Calculated properties

CrMg3N4 (space group Pmn21), Si_N center (site 1 of 3), 6.25% Si-doped; r²SCAN; avg. dopant–NN distance: 1.884 Å; relative change in volume per atom: 2.823 %
BaH5O3Br (space group P4/nmm), Cl_O center (1-fold site), 1/12 substitution; r2SCAN+D3(BJ); avg. dopant–NN distance: 2.173 Å; relative change in volume per atom: 16.41 %
Cs3TeO3F3 (space group R3), Cl_O center, 1/9 substitution; HSE06; avg. dopant–NN distance: 2.787 Å; relative change in volume per atom: 6.868 %
K6CuSi2O8 (space group P-1), P substituting for O (site 4 of 4), 1 in 16; HSE06; avg. dopant–NN distance: 2.244 Å; relative change in volume per atom: 6.135 %
CsSbF4 (space group C2), Br substituting for F (1-fold site), 1 in 16; r²SCAN; avg. dopant–NN distance: 2.655 Å; relative change in volume per atom: 5.897 %
K2BF6 (space group Cm), O_F center (site 4 of 4), 16.7% O-doped; r²SCAN; avg. dopant–NN distance: 1.495 Å; relative change in volume per atom: 2.373 %
Sr2GeO4 (space group Ama2), S_O center (site 1 of 3), 1/24 substitution; PBEsol; avg. dopant–NN distance: 2.162 Å
orthorhombic AgCNS, Te_Ag center, 1/8 substitution; PBEsol; avg. dopant–NN distance: 2.078 Å; relative change in volume per atom: 2.309 %
AgRb2Br3Cl (space group Amm2), Se_Cl center, 12.5% Se-doped; r²SCAN (remark: doubtful: the cells may differ in a second way, such as a distortion that only some of them made, so their differences needn't come from the stated change); avg. dopant–NN distance: 2.593 Å
Zn2SiF8 (space group C2/m), Cl_F center (2-fold site), 1/24 substitution; PBEsol; avg. dopant–NN distance: 2.218 Å; relative change in volume per atom: 31.59 %
Ag2SiSe3 (space group P21/c), Cl_Se center (4-fold site), 1/12 substitution; r²SCAN; avg. dopant–NN distance: 2.089 Å; relative change in volume per atom: 1.073 %
VInO4-V, P_O center (2-fold site), 3.12% P-doped; r²SCAN; avg. dopant–NN distance: 1.634 Å